Calculated properties

## SiO₂ on strained Si₀.₅Ge₀.₅(001), lattice-matched in-plane to Si, Si dangling bond (backed by two Si and one Ge, a model of the Pb1 centre) near the interface, 1.0 Å into the Si0.5Ge0.5 from interface 1, total charge -1, reaction: Si-H → H in one of that atom's back bonds
HISS results
remark: one path at one site in one model; the bonds that change differ from those named; the same calculation in HSE06 missed its lab check
energy of the final state relative to the neutral passivated site alone and an electron at the conduction edge of Si0.5Ge0.5: 2.26 eV